DFT results

Sn2Au8Ca (#71) was studied in DFT (r2SCAN), where its bare Drude plasma energy equals 5.41 eV, its minimum Drude plasma frequency over polarization directions equals 4.68 eV, its ħω of the lowest plasmon equals 10.65 eV, its negative of the ratio of the real to the imaginary part of the permittivity at 633 nm equals 0.83, its solar absorptivity of the opaque material equals 27 % and its visible transmittance T_vis at a film thickness of 10 nm equals 25 %.
Sr3Au2Sn (P4/mmm) was studied in DFT (r2SCAN), where its bare Drude plasma energy equals 5.00 eV, its minimum Drude plasma frequency over polarization directions equals 3.73 eV, its ħω of the lowest plasmon equals 10.80 eV, its negative of the ratio of the real to the imaginary part of the permittivity at 633 nm equals 0.73, its solar absorptivity of the opaque material equals 37 % and its visible transmittance T_vis at a film thickness of 10 nm equals 48 %.
Be2PdZr2 (#127) was studied in DFT (r2SCAN), where its bare Drude plasma energy equals 3.37 eV, its minimum Drude plasma frequency over polarization directions equals 2.27 eV, its ħω of the lowest plasmon equals 14.92 eV, its negative of the ratio of the real to the imaginary part of the permittivity at 633 nm equals 0.10, its solar absorptivity of the opaque material equals 42 % and its visible transmittance T_vis at a film thickness of 10 nm equals 24 %.
Within DFT (r2SCAN), V4C2AsS (#187) is found to have a bare Drude plasma energy of 3.89 eV, a minimum Drude plasma frequency over polarization directions of 3.59 eV, a ħω of the lowest plasmon of 23.65 eV, a negative of the ratio of the real to the imaginary part of the permittivity at 633 nm of 0.12, a solar absorptivity of the opaque material of 41 % and a visible transmittance T_vis at a film thickness of 10 nm of 28 %.
Al2Zn15Ba2 (#166) was studied in DFT (r2SCAN), where its bare Drude plasma energy equals 3.52 eV, its minimum Drude plasma frequency over polarization directions equals 3.30 eV, its ħω of the lowest plasmon equals 11.62 eV, its negative of the ratio of the real to the imaginary part of the permittivity at 633 nm equals 0.44, its solar absorptivity of the opaque material equals 28 % and its visible transmittance T_vis at a film thickness of 10 nm equals 11 %.
Within DFT (r2SCAN), Pd2Sc2La (#139) is found to have a bare Drude plasma energy of 3.41 eV, a minimum Drude plasma frequency over polarization directions of 3.11 eV, a ħω of the lowest plasmon of 10.48 eV, a negative of the ratio of the real to the imaginary part of the permittivity at 633 nm of 0.35, a solar absorptivity of the opaque material of 41 % and a visible transmittance T_vis at a film thickness of 10 nm of 37 %.
V3NiIr2 (Cmmm) was studied in DFT (r2SCAN), where its bare Drude plasma energy equals 5.02 eV, its minimum Drude plasma frequency over polarization directions equals 3.97 eV, its ħω of the lowest plasmon equals 12.76 eV, its solar absorptivity of the opaque material equals 35 %, its visible transmittance T_vis at a film thickness of 10 nm equals 10 % and its width of the energy range where the principal components of Re ε differ in sign equals 0.00 eV.
SrPd2AlSn (P4/nmm) was studied in DFT (r2SCAN), where its bare Drude plasma energy equals 5.02 eV, its minimum Drude plasma frequency over polarization directions equals 4.47 eV, its ħω of the lowest plasmon equals 12.18 eV, its negative of the ratio of the real to the imaginary part of the permittivity at 633 nm equals 1.2, its solar absorptivity of the opaque material equals 31 % and its visible transmittance T_vis at a film thickness of 10 nm equals 46 %.
Within DFT (r2SCAN), Nb4W3Mo (Pmmm) is found to have a bare Drude plasma energy of 7.88 eV, a minimum Drude plasma frequency over polarization directions of 7.50 eV, a ħω of the lowest plasmon of 12.28 eV, a negative of the ratio of the real to the imaginary part of the permittivity at 633 nm of 0.23, a solar absorptivity of the opaque material of 33 % and a visible transmittance T_vis at a film thickness of 10 nm of 22 %.
Within DFT (r2SCAN), LaSrGe3 (#63) is found to have a bare Drude plasma energy of 3.02 eV, a minimum Drude plasma frequency over polarization directions of 2.18 eV, a ħω of the lowest plasmon of 13.14 eV, a negative of the ratio of the real to the imaginary part of the permittivity at 633 nm of 0.21, a solar absorptivity of the opaque material of 47 % and a visible transmittance T_vis at a film thickness of 10 nm of 38 %.
Within DFT (r2SCAN), antiperovskite InLu3N is found to have a bare Drude plasma energy of 3.38 eV, a ħω of the lowest plasmon of 0.78 eV, an onset of interband transitions of 1.22 eV, a spectral width of the transmission window above the plasmon of 0.44 eV, a solar absorptivity of the opaque material of 53 % and a visible transmittance T_vis at a film thickness of 10 nm of 21 %.
Within DFT (r2SCAN), Ta2Cr3Ge (R-3m) is found to have a bare Drude plasma energy of 3.14 eV, a minimum Drude plasma frequency over polarization directions of 3.00 eV, a ħω of the lowest plasmon of 21.27 eV, a solar absorptivity of the opaque material of 39 %, a visible transmittance T_vis at a film thickness of 10 nm of 15 % and a width of the energy range where the principal components of Re ε differ in sign of 0.00 eV.
In3Au2AgY2Sr (#38) was studied in DFT (r2SCAN), where its bare Drude plasma energy equals 3.69 eV, its minimum Drude plasma frequency over polarization directions equals 2.60 eV, its ħω of the lowest plasmon equals 11.98 eV, its negative of the ratio of the real to the imaginary part of the permittivity at 633 nm equals 0.32, its solar absorptivity of the opaque material equals 39 % and its visible transmittance T_vis at a film thickness of 10 nm equals 27 %.
Within DFT (r2SCAN), InRhNb (#71) is found to have a bare Drude plasma energy of 4.01 eV, a minimum Drude plasma frequency over polarization directions of 3.18 eV, a ħω of the lowest plasmon of 15.55 eV, a negative of the ratio of the real to the imaginary part of the permittivity at 633 nm of 0.07, a solar absorptivity of the opaque material of 40 % and a visible transmittance T_vis at a film thickness of 10 nm of 18 %.
Within DFT (r2SCAN), CaGe2 (P-3m1) is found to have a bare Drude plasma energy of 1.51 eV, a ħω of the lowest plasmon of 14.43 eV, a solar absorptivity of the opaque material of 57 %, a visible transmittance T_vis at a film thickness of 10 nm of 22 %, a width of the energy range where the principal components of Re ε differ in sign of 0.00 eV and a mean imaginary part of the interband dielectric function from 800 to 2500 nm of 3.2.
Within DFT (r2SCAN), CuCaP (#187) is found to have a bare Drude plasma energy of 2.69 eV, a minimum Drude plasma frequency over polarization directions of 2.12 eV, a ħω of the lowest plasmon of 0.92 eV, a spectral width of the transmission window above the plasmon of 0.80 eV, a solar absorptivity of the opaque material of 65 % and a visible transmittance T_vis at a film thickness of 10 nm of 33 %.